crystal  space group  case  functional  remark  result
orthorhombic PdPt3Ge2  No. 26  (110) facet, t_film = 9.9 Å  HISS  -  calculated energy gap 0.00 eV
Rb3LaCl6  R-3  neutral Rb vacancy (site 1 of 2), 30-atom cell, from the pure elements  HSE06 hybrid DFT  doubtful: it includes the strain energy of another functional's geometry  E_f 5.88 eV
tetragonal CaAl2Te4  No. 97  -  DFT-LDA  doubtful: it includes the strain energy of another functional's geometry  ΔH_f -0.74 eV atom⁻¹
monoclinic scandium sesquitelluride  No. 11  (010) facet, t_film = 8.1 Å  HSE06 hybrid DFT  -  CBM depth below vacuum 4.16 eV
tetragonal Zr4NiBi2  No. 140  -  MACE-MPA-0 (machine-learned potential)  -  bulk modulus B_0 68 GPa
monoclinic Hg3S2Se  No. 9  (010) facet, t_film = 19.0 Å  r2SCAN meta-GGA  -  ionisation energy 5.62 eV
tetragonal La5GaAl2  No. 140  neutral vacancy on the La sublattice (V(La)) (6-fold site), 32-atom simulation cell  r2SCAN meta-GGA  -  mean outward displacement of first-shell atoms from the defect site -0.011 Å; maximum host-atom displacement 0.666 Å
tetragonal TiMoN  No. 109  (110) facet, t_film = 4.4 Å  r2SCAN meta-GGA  -  surface energy 2.86 J m-2
cubic ordered Sr0.5Ca0.5Ga2  No. 216  neutral vacancy on the Ca sublattice (V(Ca)), 48-atom simulation cell  r2SCAN meta-GGA  doubtful  near-Fermi-level density of states (DOS, window half-width ≈ 0.4 eV) 0.497 states/eV per atom
Nb5Mn  P4/mmm  (101) surface, 9.1 Å film  HSE06 hybrid DFT  -  near-Fermi-level density of states (DOS, window half-width ≈ 0.2 eV) 0.737 states/eV per atom
Cu4Ga3FeS8  C2  -  r2SCAN meta-GGA  -  largest on-site spin moment 3.611 μ_B
TaMoS2Se2  Pmc21  -  r²SCAN+D3(BJ)  -  near-Fermi-level density of states (DOS, window half-width ≈ 0.4 eV) 0.469 states/eV per atom
monoclinic Na2ZnGeO4  No. 7  neutral O interstitial (O(i)), 32-atom simulation cell  DD-PBE0  -  calculated maximum bandgap in the neighbourhood of the Fermi energy 5.883 eV; calculated gap between the highest occupied and lowest unoccupied levels 5.883 eV
HgIn2PbCl4  C2/m  -  DFT (PBEsol)  doubtful: it relaxed to a cell whose proportions differ from the given one's by over 8%; without LO-TO splitting  highest phonon wavenumber at q = 0 (without LO–TO splitting) 198 cm⁻¹
Cs2OsO2Cl4  I4/mmm  -  HSE06 hybrid DFT  -  mean atomic volume 30.6 Å^3/atom
orthorhombic HfZr5AlSb2  No. 38  -  HSE06 hybrid DFT  -  mean atomic volume 21.9 Å^3/atom
MgNi6Ga8  R-3  (10-11) surface, 11.2 Å film  r²SCAN+rVV10  -  surface energy 1.99 J m-2
K2PtBr4  P4/mmm  S substituting for Br, 1 in 16  DFT (PBEsol)  doubtful: the result may have an error that comes from the set-up or the analysis  largest on-site spin moment 0.351 μ_B
Au4In2SnSb  I4/mmm  (100) surface, 8.4 Å film  MACE-MPA-0 (machine-learned potential)  -  surface energy 0.31 J m-2
SrPd4In  F-43m  -  MS1  -  near-Fermi-level density of states (DOS, window half-width ≈ 0.4 eV) 0.445 states/eV per atom
rhombohedral V3Mo3Si2  No. 155  (10-10) facet, t_film = 5.8 Å  r²SCAN+D3(BJ)  -  near-Fermi-level density of states (DOS, window half-width ≈ 0.2 eV) 0.971 states/eV per atom
Hf2IrSi2  Immm  (100) surface, 3.8 Å film  HSE12+SOC  -  workfunction 4.33 eV
Sc2TiNbGe2  P-4m2  Ta substituting for Sc, 1 in 8  vdW-DF3-opt1  doubtful: it includes the strain energy of another functional's geometry  ΔE_sub 1.06 eV
hexagonal HfTaNi6  No. 187  -  HSE06 hybrid DFT  -  near-Fermi-level density of states (DOS, window half-width ≈ 0.4 eV) 0.281 states/eV per atom